Calculated properties

DFT-r2SCAN gives interstitial B at the Σ9 (221)[1-10] symmetric tilt grain boundary in CsCl-type RuAl (1.25 solute atoms per nm²) a minimum B-Ru distance of 2.06 angstrom, a minimum B-Al distance of 2.23 angstrom, a Bader charge on the boron solute of -0.59 e and an expansion normal to the boundary relative to the clean boundary of 0.11 angstrom.

DFT-r2SCAN gives the hcp-Ru (21-31) twin boundary (solute: B) (interstitial site, solute coverage 3.21 atoms/nm²) a minimum B-Ru distance of 2.11 angstrom, a Bader charge on the boron solute of -0.18 e and an expansion normal to the boundary relative to the clean boundary of 0.15 angstrom.